Computed values

DFT (LDA) gives SnSiO$_{3}$ [P2/c] (remark: doubtful: it includes the strain energy of another functional's geometry) a formation energy of -2.51 eV per atom.
hybrid DFT (HSE06) predicts that Lu$_{2}$IrCo [P4/mmm] has a net magnetic moment of 0.15 μB per atom.
DD-r2SCANH gives C$_{3}$FN [P2$_{1}$/m] (at 3 gigapascals) a calculated band gap of 7.14 eV.
DFT-PBEsol predicts that WHfSi$_{3}$C$_{5}$ [P3m1] has a density of states within about 0.2 eV of the Fermi level of 0.342 states/eV per atom.
BEEF-vdW gives carbon dioxide-III (at 6 gigapascals) a hole mass (harmonic mean over directions) of 2.483 m_e.
WC predicts that face-centered cubic hafnium has a density of states within about 0.2 eV of the Fermi level of 1.486 states/eV per atom and a mean Fermi velocity of 4.575 10⁵ m/s.
OFR2 predicts that Na$_{2}$PdSe$_{2}$ [Cmc2$_{1}$] has a calculated band gap of 0.77 eV.
DFT (r2SCAN) gives PbMn$_{2}$F$_{6}$ [P$\bar{3}$1m] (antiferromagnetic order between adjacent (0001) planes) a volume of 15.4 Å³ per atom.
DFT (LDA) predicts that Pt2FeCo [Imm2] (remark: without LO-TO splitting) has a highest zone-center phonon frequency of 291 cm⁻¹.
DFT (r2SCAN) predicts that SnPb$_{3}$S$_{2}$SeTe [I4mm] has a formation energy of -0.53 eV per atom.
DFT (LDA) gives BaSrHgSn [F$\bar{4}$3m] a formation energy of -0.72 eV per atom.
DFT (r2SCAN) predicts that LaCe$_{2}$Fe$_{3}$Ge$_{9}$ [Fmm2] ((001) plane strained biaxially by +1.5%) has a calculated band gap of 0.00 eV.